Simulation summary

formula & system & method & remark & result \\
\hline
gaseous AlH2(nBu) & name: butyldihydridoaluminium & PBE0-D3(BJ)//ωB97X-D3(BJ) & - & vertical ionization energy 9.33 eV; adiabatic ionization energy 8.40 eV \\
gaseous Rh(OAc)3 & name: tris(acetato)rhodium & ωB97M-V//ωB97X-D3(BJ) & not checked against measurements; far from the other functionals & vertical ionization energy 9.16 eV; adiabatic ionization energy 8.96 eV \\
gaseous Ni(CO)(PF3) & name: carbonyl(trifluorophosphine)nickel & r2SCAN-D4//ωB97X-D3(BJ) & not checked against measurements; the double hybrid and the other functionals disagree & vertical ionization energy 8.45 eV; adiabatic ionization energy 8.07 eV; vertical electron affinity 0.71 eV; adiabatic electron affinity 0.94 eV; anion vertical detachment energy 1.24 eV \\
gaseous NH3 & name: ammonia & B2GP-PLYP-D3(BJ)//ωB97X-D3(BJ) & - & vertical ionization energy 10.81 eV; adiabatic ionization energy 10.05 eV \\
gaseous ZnMe(OH) & name: hydroxo(methyl)zinc & ωB97M-V//ωB97X-D3(BJ) & not checked against measurements & vertical ionization energy 10.70 eV; adiabatic ionization energy 10.14 eV \\
gaseous GaMeI2 & name: diiodo(methyl)gallium & CCSD(T)//ωB97X-D3(BJ) & - & vertical ionization energy 9.33 eV \\
gaseous As(vinyl)3 & name: trivinylarsine & ωB97M-V//ωB97X-D3(BJ) & not checked against measurements & vertical ionization energy 8.61 eV; adiabatic ionization energy 7.86 eV \\
gaseous AlH(NHMe) & name: hydrido(methylamido)aluminium & r2SCAN-D4//ωB97X-D3(BJ) & not checked against measurements & vertical ionization energy 7.72 eV; adiabatic ionization energy 6.92 eV; vertical electron affinity 0.50 eV; adiabatic electron affinity 0.86 eV; anion vertical detachment energy 1.12 eV \\
gaseous InMe2(SMe) & name: (methanethiolato)dimethylindium & CCSD(T)//ωB97X-D3(BJ) & not checked against measurements & vertical ionization energy 8.62 eV; adiabatic ionization energy 8.10 eV; adiabatic electron affinity 0.59 eV; anion vertical detachment energy 1.40 eV \\
gaseous SiFClI & name: chlorofluoroiodosilyl radical & ωB97M-V//ωB97X-D3(BJ) & not checked against measurements & vertical ionization energy 8.84 eV; vertical electron affinity 2.07 eV; adiabatic electron affinity 3.10 eV; anion vertical detachment energy 3.69 eV \\
gaseous GeH3(NEt2) & name: (diethylamino)germane & B2GP-PLYP-D3(BJ)//ωB97X-D3(BJ) & not checked against measurements & vertical ionization energy 8.04 eV; adiabatic ionization energy 7.50 eV \\
gaseous AlMe2(vinyl) & name: dimethyl(vinyl)aluminium & CCSD(T)//ωB97X-D3(BJ) & not checked against measurements & vertical ionization energy 9.91 eV; adiabatic ionization energy 8.98 eV \\
gaseous WF5(OtBu) & name: (tert-butoxo)pentafluorotungsten & PBE0-D3(BJ)//ωB97X-D3(BJ) & not checked against measurements & vertical ionization energy 11.52 eV; vertical electron affinity 1.67 eV; adiabatic electron affinity 2.19 eV; anion vertical detachment energy 2.83 eV \\
gaseous CH2=C=CH2 & name: allene & ωB97M-V//ωB97X-D3(BJ) & - & vertical ionization energy 10.08 eV; adiabatic ionization energy 9.44 eV \\
gaseous IrCp(SMe2) & name: (cyclopentadienyl)(dimethyl sulfide)iridium & r2SCAN-D4//ωB97X-D3(BJ) & not checked against measurements; a ground state's spin is unsure & vertical ionization energy 6.11 eV; adiabatic ionization energy 5.90 eV; vertical electron affinity 0.05 eV; adiabatic electron affinity 0.70 eV \\
gaseous InMe(OEt) & name: ethoxo(methyl)indium & PBE0-D3(BJ)//ωB97X-D3(BJ) & not checked against measurements & vertical ionization energy 7.38 eV; adiabatic ionization energy 6.40 eV; vertical electron affinity 1.25 eV; adiabatic electron affinity 1.66 eV; anion vertical detachment energy 1.97 eV \\